DFT results

Mn3GeC (space group Cmcm); r2SCAN meta-GGA; Mn 3d electron count per atom (filled states): 5.7; manganese 3d band centre (filled states only, Fermi level at zero): -2.73 eV; Ge 4s electron count per atom (filled states): 1.5; germanium 4s band centre (filled states only, Fermi level at zero): -9.63 eV; Ge 4p electron count per atom (filled states): 3.2; germanium 4p band centre (filled states only, Fermi level at zero): -4.05 eV
VMnFe4Si2 (space group R-3m); r2SCAN meta-GGA; V 3d electron count per atom (filled states): 3.9; vanadium 3d band centre (filled states only, Fermi level at zero): -3.27 eV; Mn 3d electron count per atom (filled states): 5.7; manganese 3d band centre (filled states only, Fermi level at zero): -2.77 eV; Fe 3d electron count per atom (filled states): 7.1; iron 3d band centre (filled states only, Fermi level at zero): -2.30 eV
Mn2Zr (space group R-3m, No. 166); r2SCAN meta-GGA; Zr 4d electron count per atom (filled states): 3.2; zirconium 4d band centre (filled states only, Fermi level at zero): -1.75 eV; Mn 3d electron count per atom (filled states): 5.7; manganese 3d band centre (filled states only, Fermi level at zero): -2.70 eV
URh2Na2S6 (space group C2/m, No. 12); r2SCAN meta-GGA; Rh 4d electron count per atom (filled states): 7.8; DOS-weighted average of E − E_VBM over occupied Rh 4d states: -3.15 eV; U 6d electron count per atom (filled states): 2.5; U 5f electron count per atom (filled states): 3.0; DOS-weighted average of E − E_VBM over occupied U 5f states: -0.69 eV; S 3p electron count per atom (filled states): 4.5
C6H7ClN2O2 (space group P-1, No. 2); r2SCAN+rVV10; N 2p electron count per atom (filled states): 2.9; DOS-weighted average of E − E_VBM over occupied N 2p states: -7.42 eV; Cl 3p electron count per atom (filled states): 5.7; DOS-weighted average of E − E_VBM over occupied Cl 3p states: -0.62 eV
Sn3Zn4Ca (space group P4/mmm, No. 123); r2SCAN meta-GGA; Zn 3d electron count per atom (filled states): 10; zinc 3d band centre (filled states only, Fermi level at zero): -7.82 eV; Sn 5s electron count per atom (filled states): 1.7; tin 5s band centre (filled states only, Fermi level at zero): -7.93 eV; Sn 5p electron count per atom (filled states): 3.8; tin 5p band centre (filled states only, Fermi level at zero): -3.10 eV
C4H8Cl2O2Sn (space group P2_1/c, No. 14); r2SCAN+rVV10; C 2p electron count per atom (filled states): 3.0; DOS-weighted average of E − E_VBM over occupied C 2p states: -3.80 eV; O 2p electron count per atom (filled states): 4.7; DOS-weighted average of E − E_VBM over occupied O 2p states: -2.99 eV; Cl 3p electron count per atom (filled states): 5.3; DOS-weighted average of E − E_VBM over occupied Cl 3p states: -1.36 eV
C12H26S2 (space group P-1, No. 2); r2SCAN+rVV10; C 2p electron count per atom (filled states): 3.2; H 1s electron count per atom (filled states): 0.7; DOS-weighted average of E − E_VBM over occupied H 1s states: -5.05 eV; S 3p electron count per atom (filled states): 4.4; DOS-weighted average of E − E_VBM over occupied S 3p states: -2.49 eV
RaMnCO3F2 (space group P6_3/m, No. 176); r2SCAN+U; F 2p electron count per atom (filled states): 5.8; DOS-weighted average of E − E_VBM over occupied F 2p states: -3.82 eV
Y3BiRu4O14 (space group R-3m); r2SCAN meta-GGA; Ru 4d electron count per atom (filled states): 5.9; DOS-weighted average of E − E_VBM over occupied Ru 4d states: -3.58 eV; O 2p electron count per atom (filled states): 4.9; DOS-weighted average of E − E_VBM over occupied O 2p states: -4.39 eV
Ag2Pd3Mg (space group Cmmm, No. 65); r2SCAN meta-GGA; Pd 4d electron count per atom (filled states): 9.6; palladium 4d band centre (filled states only, Fermi level at zero): -2.33 eV; Ag 4d electron count per atom (filled states): 9.8; silver 4d band centre (filled states only, Fermi level at zero): -4.30 eV
TiSc3Sb4 (space group Cmmm, No. 65); r2SCAN meta-GGA; Sb 5p electron count per atom (filled states): 4.0; antimony 5p band centre (filled states only, Fermi level at zero): -2.83 eV
GaInRb2Br6 (space group Fm-3m, No. 225); r2SCAN+rVV10; Rb 4p electron count per atom (filled states): 6.0; DOS-weighted average of E − E_VBM over occupied Rb 4p states: -11.16 eV; In 5s electron count per atom (filled states): 1.0; DOS-weighted average of E − E_VBM over occupied In 5s states: -6.90 eV; In 5p electron count per atom (filled states): 1.5; Ga 4s electron count per atom (filled states): 1.8
TiZrHf6 (space group Amm2, No. 38); r2SCAN meta-GGA; Hf 5d electron count per atom (filled states): 3.1; hafnium 5d band centre (filled states only, Fermi level at zero): -1.76 eV; Zr 4d electron count per atom (filled states): 3.1; zirconium 4d band centre (filled states only, Fermi level at zero): -1.72 eV; Ti 3d electron count per atom (filled states): 2.8; titanium 3d band centre (filled states only, Fermi level at zero): -1.33 eV
Au6Ag5Mn (space group Immm, No. 71); r2SCAN meta-GGA; Mn 3d electron count per atom (filled states): 5.4; manganese 3d band centre (filled states only, Fermi level at zero): -3.68 eV; Ag 4d electron count per atom (filled states): 9.9; silver 4d band centre (filled states only, Fermi level at zero): -4.71 eV; Au 5d electron count per atom (filled states): 9.8; gold 5d band centre (filled states only, Fermi level at zero): -4.50 eV
TaAgRb2Te4 (space group Fddd, No. 70); r2SCAN+rVV10; Rb 4p electron count per atom (filled states): 6.0; DOS-weighted average of E − E_VBM over occupied Rb 4p states: -11.16 eV; Ag 4d electron count per atom (filled states): 9.8; DOS-weighted average of E − E_VBM over occupied Ag 4d states: -4.05 eV; Ta 5d electron count per atom (filled states): 3.9; DOS-weighted average of E − E_VBM over occupied Ta 5d states: -2.16 eV
LiKCsCl3 (space group Cmcm, No. 63); r2SCAN+rVV10; Cs 5p electron count per atom (filled states): 6.0; DOS-weighted average of E − E_VBM over occupied Cs 5p states: -5.92 eV; K 3p electron count per atom (filled states): 6.0; DOS-weighted average of E − E_VBM over occupied K 3p states: -10.74 eV; Cl 3p electron count per atom (filled states): 5.8; DOS-weighted average of E − E_VBM over occupied Cl 3p states: -0.66 eV
Pd4BaSi4 (space group I4/m, No. 87); r2SCAN meta-GGA; Ba 5p electron count per atom (filled states): 6.0; barium 5p band centre (filled states only, Fermi level at zero): -14.25 eV; Pd 4d electron count per atom (filled states): 9.3; palladium 4d band centre (filled states only, Fermi level at zero): -4.52 eV; Si 3p electron count per atom (filled states): 2.9; silicon 3p band centre (filled states only, Fermi level at zero): -4.40 eV
Al12Pt6Ba (space group R-3m, No. 166); r2SCAN meta-GGA; Ba 5p electron count per atom (filled states): 5.9; barium 5p band centre (filled states only, Fermi level at zero): -14.17 eV; Pt 5d electron count per atom (filled states): 9.0; platinum 5d band centre (filled states only, Fermi level at zero): -4.84 eV; Al 3p electron count per atom (filled states): 2.2; aluminum 3p band centre (filled states only, Fermi level at zero): -4.37 eV
Ni15ZrSi4 (space group P4/mmm, No. 123); r2SCAN meta-GGA; Zr 4d electron count per atom (filled states): 3.3; zirconium 4d band centre (filled states only, Fermi level at zero): -3.35 eV; Ni 3d electron count per atom (filled states): 8.9; nickel 3d band centre (filled states only, Fermi level at zero): -2.16 eV; Si 3p electron count per atom (filled states): 3.0; silicon 3p band centre (filled states only, Fermi level at zero): -5.11 eV
Cu3CeLi4F12 (space group Im-3, No. 204); r2SCAN+U; Ce 5d electron count per atom (filled states): 0.9; cerium 5d band centre (filled states only, Fermi level at zero): -6.50 eV; Ce 4f electron count per atom (filled states): 1.2; cerium 4f band centre (filled states only, Fermi level at zero): -0.66 eV; Cu 3d electron count per atom (filled states): 9.6; copper 3d band centre (filled states only, Fermi level at zero): -2.49 eV
Hf2MgK2Se6 (space group C2/m, No. 12); r2SCAN+rVV10; K 3p electron count per atom (filled states): 6.0; DOS-weighted average of E − E_VBM over occupied K 3p states: -13.70 eV; Hf 5d electron count per atom (filled states): 2.6; Se 4p electron count per atom (filled states): 4.9; DOS-weighted average of E − E_VBM over occupied Se 4p states: -2.18 eV
Sn3IrCa (space group I4mm, No. 107); r2SCAN meta-GGA; Ir 5d electron count per atom (filled states): 8.3; iridium 5d band centre (filled states only, Fermi level at zero): -2.75 eV; Sn 5s electron count per atom (filled states): 1.5; tin 5s band centre (filled states only, Fermi level at zero): -7.37 eV; Sn 5p electron count per atom (filled states): 2.8; tin 5p band centre (filled states only, Fermi level at zero): -3.14 eV
SnAl2SrSi (space group P3m1, No. 156); r2SCAN meta-GGA; Si 3p electron count per atom (filled states): 3.5; silicon 3p band centre (filled states only, Fermi level at zero): -2.89 eV
Pb3CdSe4 (space group R-3m); r2SCAN+rVV10; Pb 6s electron count per atom (filled states): 1.9; DOS-weighted average of E − E_VBM over occupied Pb 6s states: -7.69 eV; Pb 6p electron count per atom (filled states): 1.6; Cd 4d electron count per atom (filled states): 10; DOS-weighted average of E − E_VBM over occupied Cd 4d states: -8.78 eV; Se 4p electron count per atom (filled states): 4.7
Na2TiPoO6 (space group R3); r2SCAN meta-GGA; Ti 3d electron count per atom (filled states): 1.9; DOS-weighted average of E − E_VBM over occupied Ti 3d states: -2.23 eV; Po 6p electron count per atom (filled states): 1.3; DOS-weighted average of E − E_VBM over occupied Po 6p states: -4.12 eV; O 2p electron count per atom (filled states): 5.0; DOS-weighted average of E − E_VBM over occupied O 2p states: -1.45 eV
RuLa3Te (space group Pnma, No. 62); r2SCAN+rVV10; Te 5s electron count per atom (filled states): 1.6; tellurium 5s band centre (filled states only, Fermi level at zero): -12.24 eV; Te 5p electron count per atom (filled states): 4.4; tellurium 5p band centre (filled states only, Fermi level at zero): -4.08 eV
Ni2CuAuZn4 (space group R-3m); r2SCAN meta-GGA; Zn 3d electron count per atom (filled states): 10; zinc 3d band centre (filled states only, Fermi level at zero): -7.62 eV
LaMgIr2Ga2 (space group P-3m1); r2SCAN meta-GGA; Ga 4s electron count per atom (filled states): 1.3; gallium 4s band centre (filled states only, Fermi level at zero): -7.10 eV; Ga 4p electron count per atom (filled states): 2.3; gallium 4p band centre (filled states only, Fermi level at zero): -3.42 eV
AlGaIr2Co2Mn2 (space group P-4m2, No. 115); r2SCAN meta-GGA; Ga 4s electron count per atom (filled states): 1.2; gallium 4s band centre (filled states only, Fermi level at zero): -7.83 eV; Ga 4p electron count per atom (filled states): 2.6; gallium 4p band centre (filled states only, Fermi level at zero): -4.27 eV; Al 3p electron count per atom (filled states): 2.5; aluminum 3p band centre (filled states only, Fermi level at zero): -4.22 eV
TaCoTe2 (space group P3m1, No. 156); r2SCAN+rVV10; Te 5p electron count per atom (filled states): 4.3; DOS-weighted average of E − E_VBM over occupied Te 5p states: -3.51 eV
Co2LiO4 (space group C2/c, No. 15); r2SCAN+U; Co 3d electron count per atom (filled states): 7.0; DOS-weighted average of E − E_VBM over occupied Co 3d states: -2.73 eV; O 2p electron count per atom (filled states): 5.0; DOS-weighted average of E − E_VBM over occupied O 2p states: -3.24 eV